Calculated properties

PBE run on Ga2SiO5 in Pnma, no. 62, neutral O-site vacancy (site 2 of 4), supercell of 32 atoms finished: average outward displacement of the defect's nearest neighbors = -0.348 angstrom, maximum host-atom displacement Δr_max = 0.507 angstrom
r2SCAN run on Sc3Al2N5 in C2/m, no. 12, neutral Al-site vacancy, supercell of 30 atoms finished: average outward displacement of the defect's nearest neighbors = 0.168 angstrom, maximum host-atom displacement Δr_max = 0.237 angstrom
PBE run on CoNi3Si8 in Cmmm, no. 65, neutral Si-site vacancy (next to 4 Ni), supercell of 24 atoms finished: average outward displacement of the defect's nearest neighbors = 0.033 angstrom, maximum host-atom displacement Δr_max = 0.059 angstrom
PBE run on kesterite Cu2ZnSnS4, neutral Sn antisite on the S site, supercell of 32 atoms finished: average outward displacement of the defect's nearest neighbors = 0.247 angstrom, maximum host-atom displacement Δr_max = 0.505 angstrom
PBEsol run on Fe3Ag in Pm-3m, no. 221, neutral Fe-site vacancy, supercell of 32 atoms finished: average outward displacement of the defect's nearest neighbors = -0.004 angstrom, maximum host-atom displacement Δr_max = 0.173 angstrom
PBEsol run on CoV2O6 in C2/m, no. 12, neutral Co antisite on the vanadium site, supercell of 27 atoms finished: average outward displacement of the defect's nearest neighbors = 0.032 angstrom, maximum host-atom displacement Δr_max = 0.189 angstrom
PBE run on TiRuIr2O8 in Pmmm, no. 47, neutral Ir-site vacancy (site 1 of 2), supercell of 24 atoms finished: average outward displacement of the defect's nearest neighbors = 0.144 angstrom, maximum host-atom displacement Δr_max = 0.211 angstrom
r2SCAN run on MgZn4O5 in R-3m, neutral O vacancy (site 1 of 3), 40-atom cell finished: average outward displacement of the defect's nearest neighbors = -0.033 angstrom, maximum host-atom displacement Δr_max = 0.131 angstrom